When hydrogen atom adsorbed on Al/Co-terminated CoAl (110) with Al precoverage of 13.2 per nm² (surface cell area 0.91 nm²) is calculated with r2SCAN+rVV10//rev-vdW-DF2 (remark: the same calculation in rev-vdW-DF2 missed its lab check on clean surfaces; the surface itself rearranges; the slab's lower magnetic state isn't used), the formation energy with H2(g) as the reference state is -0.46 eV and the weakening of adsorption relative to the clean surface (positive if weaker) is 0.39 eV.
We ran HISS on an O vacancy near the interface of Hf0.5Zr0.5O2/SiO2 on the Si(001) substrate (1.0 Å into the amorphous SiO2 from interface 4, the lower (001) face of Si against SiO2, at a site bonded to 2 Si, Fermi level at the VBM of Si, against O2 molecules) (remark: one site in one model; not converged with the cell's size; not checked against measurements) and found that its formation energy for a defect charge of +2 is 5.35 eV.
When interstitial-type O defect near the interface of an orthorhombic HfO2(100) layer on non-crystalline SiO2 (5.6 Å into the orthorhombic HfO2 from interface 2, bonded to 3 Hf + 1 O at charge 0, bonded to 3 Hf at charge -2, Fermi level at the VBM of orthorhombic HfO2, against O2 molecules) is calculated with hybrid DFT (HSE06) (remark: one site in one model; not checked against measurements), the formation energy for a defect charge of 0 is 1.71 eV, the formation energy for a defect charge of -1 is 4.61 eV and the formation energy for a defect charge of -2 is 6.44 eV.
We ran r2SCAN+rVV10//rev-vdW-DF2 on atomic H adsorbed on Ni/Si-terminated NiSi(111) precovered with 1.3 (EtCp) per nm² (surface cell area 1.54 nm²) (remark: the same calculation in rev-vdW-DF2 missed its lab check on clean surfaces) and found that its formation energy with H2(g) as the reference state is -0.75 eV.
We ran optB88-vdW//rev-vdW-DF2 on TaBr adsorbed on Al-terminated Al3Ta(110) precovered with 6.5 Al per nm² (1.4 nm² cell) (remark: the same calculation in rev-vdW-DF2 missed its lab check on clean surfaces) and found that its energy of formation from Ta(s), HBr(g) and H2(g) is -0.90 eV and its weakening of adsorption relative to the clean surface (positive if weaker) is -0.53 eV.
When an O vacancy in amorphous In-W oxide (In:W = 14:1) (mean over sites, Fermi level at the conduction band minimum, against ½O2) is calculated with DD-PBE0 (remark: a learned potential made the glass; not checked against measurements; single trapped electrons weren't searched, and may be lower in hybrids), the energy of formation for charge state +2 is 2.60 eV.
When Ni(CO)3* on Al-terminated NiAl(100) is calculated with optB88-vdW//rev-vdW-DF2 (remark: the same calculation in rev-vdW-DF2 missed its lab check; some starts fell apart, so it may be short-lived), the formation energy relative to Ni(s), CH4(g), H2O(g) and H2(g) is 3.74 eV.
We ran r2SCAN+rVV10//rev-vdW-DF2 on Ti(HCl)Cp(NH)Cl2 adsorbed on N/Ti-terminated TiN(100) (remark: the same calculation in rev-vdW-DF2 missed its lab check; a bond is so stretched that an adsorbate may be little more than its pieces; some starts fell apart, so it may be short-lived) and found that its formation energy with Ti(s), CH4(g), HCl(g), NH3(g) and H2(g) as reference species is -0.67 eV.
We ran HSE06+D3(BJ) on a W vacancy near the interface of a-HfO2 on single-layer WS2 (3.1 Å into the monolayer WS2 from interface 2, at a site bonded to 6 S, Fermi level at the VBM of monolayer WS2, against bcc W) (remark: one site in one model; includes a wider rearrangement of the stack; not converged with the cell's size; a hybrid's energy for a metal is a doubtful reference; not checked against measurements) and found that its formation energy for a defect charge of +3 is 5.95 eV.
When SiCl2SiCl3 adsorbed on Si/Ti-terminated C54-TiSi2(131) (axes a < b < c) is calculated with r2SCAN+rVV10//rev-vdW-DF2 (remark: the same calculation in rev-vdW-DF2 missed its lab check; some starts fell apart, so it may be short-lived), the E_form (ref. HCl(g), SiH4(g), H2(g)) is -6.60 eV.
When O_i near the a-HfO2/a-InGaZnO4 interface (located 5.5 Å inside the amorphous HfO2 layer from interface 2, coordinated by 2 Hf + 1 O at charge +2 and by 3 Hf at charge -2, Fermi level set to the amorphous InGaZnO4 VBM, chemical potential from the O2 molecule) is calculated with DFT (r2SCAN) (remark: one site in one model; its depth differs with its charge; not checked against measurements), the formation energy for a defect charge of +1 is 0.30 eV and the formation energy for a defect charge of -1 is 1.95 eV.
We ran HISS on C_Si near the SiO2/4H-SiC polar-face interfaces (model 3) (3.8 Å into the 4H-SiC from interface 2, the C face, (000-1), of 4H-SiC against SiO2, at a site bonded to 4 C, Fermi level at the VBM of 4H-SiC, against graphite and Si) (remark: one site in one model; not checked against measurements) and found that its formation energy for a defect charge of 0 is 4.29 eV.
When AlCl2 adsorbed on the F-precovered (11.7 nm⁻²), Al/Ir-terminated IrAl(110) surface (surface cell area 1.02 nm²) is calculated with optB88-vdW//rev-vdW-DF2 (remark: the same calculation in rev-vdW-DF2 missed its lab check on clean surfaces; the surface itself rearranges; an adsorbed state may be short-lived; the layer has a lower arrangement that the search missed; may include a further rebuilding of the surface), the energy of formation from Al(s), HCl(g) and H2(g) is -5.15 eV.
We ran hybrid DFT (HSE06) on N_O near the Al2O3/Al0.25Ga0.75N(0001) interface (1.0 Å into the amorphous Al2O3 from interface 1, the Ga face, (0001), of Al0.25Ga0.75N against Al2O3, at a site bonded to 2 Al + 1 Ga, Fermi level at the VBM of Al0.25Ga0.75N, against N2 molecules and O2 molecules) (remark: one site in one model; not checked against measurements) and found that its formation energy for a defect charge of 0 is 4.72 eV and its formation energy for a defect charge of -1 is 7.14 eV.
When atomic H adsorbed on Si-terminated NiSi2(111) precovered with 5.2 H per nm² (1.15 nm² cell) is calculated with r2SCAN+rVV10//rev-vdW-DF2 (remark: the same calculation in rev-vdW-DF2 missed its lab check on clean surfaces), the formation energy with H2(g) as the reference state is -0.37 eV and the weakening of adsorption relative to the clean surface (positive if weaker) is 0.04 eV.
When N(CH3)2 on the (321) surface of molybdenum precovered with 7.2 carbon atoms per nm² (surface cell area 1.67 nm²) is calculated with r2SCAN+rVV10//rev-vdW-DF2 (remark: the same calculation in rev-vdW-DF2 missed its lab check on clean surfaces; the surface itself rearranges), the E_form (ref. CH4(g), NH3(g), H2(g)) is -0.28 eV.
We ran hybrid DFT (HSE06) on O_i near the a-Al2O3/a-In3GaZn2O8 interface (d = 1.3 Å from interface 1 into a-Al2O3, bonding: 2 O (q = +2), 3 Al (q = -2), EF = VBM of a-In3GaZn2O8, reference: molecular O2) (remark: one site in one model; the defect moves or rebonds away from this site; its depth differs with its charge; not checked against measurements) and found that its formation energy for a defect charge of -1 is 3.70 eV and its formation energy for a defect charge of -2 is 5.06 eV.
We ran HSE06 (relaxed in HSE06) on amorphous InGaZnO4 (quenching rate = 3 K/ps) containing one interstitial N2 molecule (void-adjacent site where it sits as molecular N2 in charge state 0, neither N bonded to a metal, EF at the CBM, relative to N2 gas) (remark: a learned potential made the glass; not checked against measurements; without dispersion; one site in one model; includes a lasting rearrangement of the glass) and found that its energy of formation for charge state 0 is 1.49 eV.
We ran DFT (r2SCAN) on Ga_i near the a-Al2O3/a-InGa3Zn2O8 interface (1.3 Å into the amorphous InGa3Zn2O8 from interface 1, bonded to 4 O at charge +3, bonded to 1 Ga + 3 O at charge +1, Fermi level at the VBM of amorphous InGa3Zn2O8, against α-Ga) (remark: one site in one model; includes a wider rearrangement of the stack; the defect moves or rebonds away from this site; not converged with the cell's size; an unsure charge correction; not checked against measurements) and found that its formation energy for a defect charge of +3 is -6.81 eV, its formation energy for a defect charge of +2 is -3.26 eV and its formation energy for a defect charge of +1 is -1.84 eV.
When a Ge vacancy near the GeO2/Ge(001) interface (interface 1, 3.5 Å deep in Ge, site with Ge coordination number 4, μe at the VBM of Ge, Ge as the atomic reservoir) is calculated with HISS (remark: one site in one model; not converged with the cell's size; not checked against measurements), the formation energy for a defect charge of +1 is 4.05 eV and the formation energy for a defect charge of -2 is 4.49 eV.
We ran optB88-vdW//rev-vdW-DF2 on CHCHCCHCCHCH on η2-CuAl(001), Al/Cu termination, axes chosen so that b < c < a (remark: the same calculation in rev-vdW-DF2 missed its lab check) and found that its formation energy relative to CH4(g) and H2(g) is 8.02 eV.
We ran DFT (r2SCAN) on As on Al's site near the interface of Al2O3 on cation-terminated In0.5Ga0.5As(001) (1.5 Å into the amorphous Al2O3 from interface 1, the upper cation-terminated (001) face of In0.5Ga0.5As against Al2O3, at a site bonded to 4 O, Fermi level at the VBM of In0.5Ga0.5As, against grey As and fcc Al) (remark: one site in one model; not converged with the cell's size; not checked against measurements) and found that its formation energy for a defect charge of -1 is 5.38 eV.
When In on P's site near the interface of Al2O3 on In-terminated InP(001) (7.8 Å into the InP from interface 2, the lower cation-terminated (001) face of InP against Al2O3, at a site bonded to 4 In, Fermi level at the VBM of InP, against tetragonal In and black P) is calculated with hybrid DFT (HSE06) (remark: one site in one model; includes a wider rearrangement of the stack; a hybrid's energy for a metal is a doubtful reference; not checked against measurements), the formation energy for a defect charge of +3 is 1.94 eV.
When Al(MeCp)Cl adsorbed on Al-terminated D023-ZrAl3(110) is calculated with optB88-vdW//rev-vdW-DF2 (remark: the same calculation in rev-vdW-DF2 missed its lab check), the formation energy relative to Al(s), CH4(g), HCl(g) and H2(g) is 3.38 eV.
When Al(Me-amd) adsorbed on Al/Ru-terminated RuAl(110) (Me-amd: N,N'-dimethylacetamidinate) is calculated with rev-vdW-DF2 (remark: this method missed its lab check), the formation energy relative to Al(s), CH4(g), NH3(g) and H2(g) is 1.69 eV.
We ran rev-vdW-DF2 on cyclo-CCCHCHCHCH adsorbed on Rh(100) (remark: this method missed its lab check) and found that its formation energy relative to CH4(g) and H2(g) is 5.35 eV.
When SiH2CH3 adsorbed on the Si-terminated Mo3Si(110) surface pre-covered by 5.9 I nm⁻² (surface cell area 1.35 nm²) is calculated with optB88-vdW//rev-vdW-DF2 (remark: the same calculation in rev-vdW-DF2 missed its lab check on clean surfaces), the E_form (ref. CH4(g), SiH4(g), H2(g)) is 0.42 eV and the weakening of adsorption relative to the clean surface (positive if weaker) is 1.32 eV.
We ran HISS on N_O point defect close to the interface of amorphous Al2O3 on amorphous InGaZn4O7 (1.0 Å into the amorphous InGaZn4O7 from interface 1, at a site bonded to 1 Al + 2 Ga + 1 Zn, Fermi level at the VBM of amorphous InGaZn4O7, against N2 molecules and O2 molecules) (remark: one site in one model; includes a wider rearrangement of the stack; not converged with the cell's size; not checked against measurements) and found that its formation energy for a defect charge of +4 is -1.78 eV.
We ran DD-PBE0 on amorphous indium gallium zinc oxide (In:Ga:Zn = 3:1:1 in atomic ratio) with interstitial fluorine (site where it relaxes to a fluoride ion in the -1 charge state, d(F–In) = 2.24, 2.34, 2.47 Å, EF = EC, μ_F = ½E(F2)) (remark: a learned potential made the glass; not checked against measurements; one site in one model) and found that its energy of formation for charge state -1 is -3.39 eV.
We ran optB88-vdW//rev-vdW-DF2 on adsorbed SiH2CH3 on the mixed Co/Si-terminated (100) surface of CoSi with an ethylcyclopentadienyl (EtCp) precoverage of 1.9 per nm² (surface cell area 1.56 nm²) (remark: the same calculation in rev-vdW-DF2 missed its lab check on clean surfaces) and found that its E_form (ref. CH4(g), SiH4(g), H2(g)) is -0.92 eV.
When interstitial C near the interface of SiO2 on Si(001) (model 2) (1.3 Å into the Si from interface 1, bonded to 3 Si at charge +1, bonded to 3 Si at charge -2, Fermi level at the VBM of Si, against graphite) is calculated with DFT (r2SCAN) (remark: one site in one model; its rebonding leaves an atom further out short of a bond; not checked against measurements), the formation energy for a defect charge of -2 is 4.29 eV.
We ran HISS on the O interstitial near the interfaces of a HfO2/SiO2/Si(110) gate stack (0.0 Å into the amorphous SiO2 from interface 1, the upper (110) face of Si against SiO2, bonded to 2 Si at charge +2, bonded to 2 Si at charge 0, Fermi level at the VBM of Si, against O2 molecules) (remark: one site in one model; its rebonding leaves an atom further out short of a bond; a charge may be bound only by the small cell; not checked against measurements) and found that its formation energy for a defect charge of +2 is -3.33 eV.